First-principles data

CuBTeSe (Cc)
functional: r²SCAN
volume per atom: 19.2 A^3/atom

MgZn2O3 (I-4m2), at 2 GPa
functional: TM
volume per atom: 11.8 A^3/atom